At the rev-vdW-DF2 level, Mg2Ga2S2Se3 in P-3m1 shows a hole effective mass (harmonic mean over directions) of 0.482 mₑ, a Hill shear modulus of 21.54 GPa, a Hill-averaged Young's modulus of 54.72 GPa, a c11 of 95.73 GPa and a c12 of 33.78 GPa.
According to HSE, CsInSnF6 in P312 has a theoretical minimum vertical band gap of 4.954 eV.
At the GGA-PBEsol level, SrP6 in Pm-3m shows a cell volume per atom of 26 Å³ per atom.
According to r2SCAN+D3(BJ), Sn3SSe3Te2 in P3m1 (P3m1-ordered, unlike-pair fraction 0%) has a density ρ of 5.867 g/cm³, an average nearest-neighbour interatomic distance of 2.750 Å, a lattice parameter a of 3.888 Å and a cell length c of 38.07 Å.
According to SCAN, BaScB2O6 in R-3 has an average DOS within approximately ±0.2 eV of the Fermi level of 0.493 states/eV per atom.
According to r²SCAN, Sc2MnCdC in P4/mmm has a cell volume per atom of 17 Å³ per atom.
At the HSE level, V2CrFe in Fm-3m (+1.5% [110]/[001] shear strain) shows an average DOS within approximately ±0.2 eV of the Fermi level of 0.218 states/eV per atom, an average Fermi velocity of 4.303 10⁵ m/s, an E_strained − E_unstrained of 0.921 meV per atom and a shear stress of 1.712 GPa.
At the BEEF-vdW level, BaSrHgPb in F-43m shows a lowest optical-branch frequency at the BZ center (negative for an imaginary mode) of 42.68 cm-1.
At the MACE-MPA-0 (machine-learned potential) level, LaGaO in P4/nmm shows a c11 of 88.05 GPa, a c12 of 22.63 GPa, a c13 of 25.96 GPa, a c33 of 57.19 GPa and a c44 of -37.62 GPa.
According to GGA-PBEsol, Ti12CO3N2 in Cmm2 (external pressure of 7.5 GPa) has an average DOS within approximately ±0.4 eV of the Fermi level of 0.520 states/eV per atom.
At the GGA-PBEsol level, La2Ni4AlSi3 in P-4m2 shows a density ρ of 6.475 g/cm³, an average nearest-neighbour interatomic distance of 2.517 Å, a lattice parameter a of 4.066 Å, a cell length c of 9.676 Å and a ⟨d⟩ from the La site to its 16 NNs of 3.135 Å.
According to SG4, Hf4N3 in C2/m (-3% biaxial strain in the (001) plane, other dimensions held) has an average DOS within approximately ±0.2 eV of the Fermi level of 0.309 states/eV per atom, an E_strained − E_unstrained of 44.00 meV per atom and a mean in-plane stress σ∥ (positive = tensile) of -19.42 GPa.
According to r2SCAN+D3(BJ), C7H5BrTe2 in P2_1 has a density ρ of 3.175 g/cm³, an average nearest-neighbour interatomic distance of 1.364 Å, a lattice parameter a of 4.145 Å, a lattice parameter b of 6.393 Å, a cell length c of 16.78 Å and a lattice angle β of the conventional cell of 93.66 deg.
At the PET-MAD-S 1.6 (machine-learned potential) level, KYHfTiO6 in F-43m (at 8 GPa) shows a cell volume per atom of 12 Å³ per atom.
At the BLYP level, ZrO2 in Pca2_1 (+1.5% [010]/[100] shear strain) shows a hole effective mass (harmonic mean over directions) of 1.937 mₑ.
At the r²SCAN level, YSc3In2N6 in Amm2 (-3.6% biaxial strain in the (001) plane, other dimensions held) shows an average nearest-neighbour interatomic distance of 2.224 Å, a minimum first-shell distance around In of 2.239 Å and a d_max from In to its first coordination shell of 2.453 Å.